PtAu3 in C2/m was studied in optB88-vdW, where its average volume per atom equals 17.4 Å³ per atom.
Ba2TiSnSe6 in Fm-3m was studied in TPSS, where its formation energy from the elements equals -1.20 eV per atom.
Ba2MgSeO6 in Fm-3m was studied in GGA-PBEsol (remark: without LO-TO splitting), where its highest Γ-point phonon frequency equals 668 cm⁻¹.
ordered RbKSe0.5S0.5 in Pmn2_1 ((010)-plane biaxial strain: +0.5%) was studied in PET-OMat-S (machine-learned potential), where its E_strained − E_unstrained equals 0.209 meV atom⁻¹ and its mean in-plane normal stress in the tension-positive convention equals 0.178 GPa.